Calculations on a neutral missing Ti atom (VTi) (site 1 of 3) in Ti3TaSi4 (Pmmm) (simulation box of 32 atoms) with PBE yield an average DOS within approximately ±0.4 eV of the Fermi level of 0.593 states/eV per atom. Calculations on Mg5ZnO6 (C2/m) with MACE-MPA-0+D3(BJ) (machine-learned potential) yield a volume per atom of 9.4 Å^3/atom. With PBE, we obtain for the (11-20) surface of SnGe2 (P-3m1) (4.3 Å film, hydrogen-capped) a VBM depth below vacuum of 4.98 eV. Calculations on Al3GaAs2Sb2 (Pm) with PBEsol yield a hole conductivity effective mass (directional harmonic mean) of 0.145 m0, a modulus of rigidity (Hill average) of 33.82 GPa, an E_VRH of 85.61 GPa, a VRH Poisson's ratio of 0.266, a Vickers hardness (empirical model) of 5.107 GPa and a longitudinal sound speed in the polycrystalline material of 4.929 km s⁻¹. Calculations on Y2Ni2SiTe (R3m) with LDA yield a cell parameter a of 4.286 Å and a c-axis lattice parameter of 21.30 Å. With PBE+D3, we obtain for a neutral missing S atom (VS) in a sheet of Al2SeS (simulation box of 36 atoms) an electron affinity of 4.31 eV. With r2SCAN, we obtain for CuGaTe2 (R-3m) an average DOS within approximately ±0.4 eV of the Fermi level of 0.518 states/eV per atom. With PBE, we obtain for a neutral Ba vacancy in LiBaF3 (Pm-3m) (40-atom cell, from the pure elements) an E_form of 12.41 eV. With PET-OMat-S+D3(BJ) (machine-learned potential), we obtain for a neutral missing S atom (VS) (site 4 of 6) in Mo3WS6Se2 (P3m1) (pure-element reservoirs, 36-atom supercell) an E_form of 3.44 eV. Calculations on Ta2AsP (Imm2) with PBE (remark: doubtful: it includes the strain energy of another functional's geometry) yield an E_form of -0.69 eV/atom. With PET-OMAD-S (machine-learned potential), we obtain for the (010) surface of SnIn4 (C2/m) (3.6 Å thick film) a surface formation energy of 0.52 J m⁻². Calculations on the (001) surface of CuNi (P4/nmm) (21.1 Å thick film) with WC yield a magnetic moment of 0.00 μB per atom.